Computed values

Calculations on CsRe(H3PO4)(HPO4)2 in P-1 with r2SCAN yield a mean Bader basin volume V_Bader of Cs of 38.2 Å³, a mean Bader basin volume V_Bader of Re of 12.4 Å³, a mean Bader basin volume V_Bader of H of 1.4 Å³, a mean Bader basin volume V_Bader of P of 2.9 Å³ and a mean Bader basin volume V_Bader of O of 17.3 Å³.
With r2SCAN+rVV10, we obtain for VTe2 in P63/mmc a mean Bader basin volume V_Bader of V of 11.6 Å³ and a mean Bader basin volume V_Bader of Te of 32.7 Å³.
Calculations on Sc5MgP6 in C2/m with r2SCAN yield a mean Bader basin volume V_Bader of Sc of 10.5 Å³, a mean Bader basin volume V_Bader of Mg of 5.8 Å³ and a mean Bader basin volume V_Bader of P of 28.1 Å³.
Calculations on ScPSe3S in P-1 with r2SCAN+rVV10 yield a mean Bader basin volume V_Bader of Sc of 11.0 Å³, a mean Bader basin volume V_Bader of P of 13.4 Å³, a mean Bader basin volume V_Bader of Se of 31.0 Å³ and a mean Bader basin volume V_Bader of S of 27.2 Å³.
Calculations on Cu5Ni in Amm2 with r2SCAN yield a mean Bader basin volume V_Bader of Ni of 11.4 Å³ and a mean Bader basin volume V_Bader of Cu of 11.2 Å³.
With r2SCAN, we obtain for TaFeOsAl in F-43m a mean Bader basin volume V_Bader of Ta of 12.4 Å³, a mean Bader basin volume V_Bader of Fe of 13.6 Å³, a mean Bader basin volume V_Bader of Os of 24.3 Å³ and a mean Bader basin volume V_Bader of Al of 5.1 Å³.
Calculations on CuCsS4 in P212121 with r2SCAN+rVV10 yield a mean Bader basin volume V_Bader of Cs of 36.5 Å³, a mean Bader basin volume V_Bader of Cu of 13.7 Å³ and a mean Bader basin volume V_Bader of S of 25.6 Å³.
With r2SCAN+rVV10, we obtain for NaPbIn2I6 in R3 a mean Bader basin volume V_Bader of Na of 10.5 Å³, a mean Bader basin volume V_Bader of Pb of 27.4 Å³, a mean Bader basin volume V_Bader of In of 25.7 Å³ and a mean Bader basin volume V_Bader of I of 51.7 Å³.
Calculations on Mo5Nb2Ta in I4/mmm with r2SCAN yield a mean Bader basin volume V_Bader of Ta of 15.3 Å³, a mean Bader basin volume V_Bader of Nb of 14.8 Å³ and a mean Bader basin volume V_Bader of Mo of 17.2 Å³.
Calculations on Ba2Pt3AgGe4 in P-4m2 with r2SCAN yield a mean Bader basin volume V_Bader of Ba of 23.9 Å³, a mean Bader basin volume V_Bader of Pt of 24.6 Å³, a mean Bader basin volume V_Bader of Ag of 19.8 Å³ and a mean Bader basin volume V_Bader of Ge of 17.8 Å³.
Calculations on Pd3CaGe2 in C2/m with r2SCAN yield a mean Bader basin volume V_Bader of Ca of 13.5 Å³, a mean Bader basin volume V_Bader of Pd of 19.3 Å³ and a mean Bader basin volume V_Bader of Ge of 17.5 Å³.
With r2SCAN, we obtain for Ni2TlS3 in P-3m1 a mean Bader basin volume V_Bader of Tl of 27.4 Å³, a mean Bader basin volume V_Bader of Ni of 10.7 Å³ and a mean Bader basin volume V_Bader of S of 22.4 Å³.
Calculations on Ti3ZrCa4Ge4O20 in P-1 with r2SCAN yield a mean Bader basin volume V_Bader of Ca of 12.1 Å³, a mean Bader basin volume V_Bader of Zr of 9.8 Å³, a mean Bader basin volume V_Bader of Ti of 6.8 Å³, a mean Bader basin volume V_Bader of Ge of 7.8 Å³ and a mean Bader basin volume V_Bader of O of 14.3 Å³.
With r2SCAN, we obtain for CaFe2O4-type Gd2BaO4 a mean Bader basin volume V_Bader of Ba of 22.7 Å³, a mean Bader basin volume V_Bader of Gd of 14.8 Å³ and a mean Bader basin volume V_Bader of O of 15.2 Å³.
Calculations on Al2Ir2Y in I4/mmm with r2SCAN yield a mean Bader basin volume V_Bader of Y of 14.7 Å³, a mean Bader basin volume V_Bader of Ir of 31.3 Å³ and a mean Bader basin volume V_Bader of Al of 5.9 Å³.
With r2SCAN+U+rVV10, we obtain for CaCr2F12 in P-1 a mean Bader basin volume V_Bader of Ca of 11.9 Å³, a mean Bader basin volume V_Bader of Cr of 5.8 Å³ and a mean Bader basin volume V_Bader of F of 14.3 Å³.